Q: What does transition-state theory on rev-vdW-DF2//r2SCAN+rVV10 give for the reaction [C5H13O2Si]* + Ru(tmm)(CO)3 → [C5H13O2Si]Ru(tmm)(CO)2* + CO (Ru(tmm)(CO)3 = tricarbonyl(trimethylenemethane)ruthenium) at a full inhibitor layer of trimethoxy(propyl)silane (bound by Si(nPr)(OMe)3 + H* → SiC5H13O2* + CH4O; 2.8 per nm²) on non-crystalline SiO₂ with 4.1 surface OH groups per square nanometer (1.45 nm² supercell, gas pressure 10 Pa) (remark: not checked against measurements; an unconfirmed saddle; one patch of a glass that a learned potential made; the separated products may be too high; the slab has a lower form; with estimated vibrations)?
A: The common logarithm of the net per-site reaction rate in s⁻¹ at 150 °C, competition from other reactions ignored is -18.3, the common logarithm of the net per-site reaction rate in s⁻¹ at 250 °C, competition from other reactions ignored is -15.2 and the common logarithm of the net per-site reaction rate in s⁻¹ at 350 °C, competition from other reactions ignored is -13.0.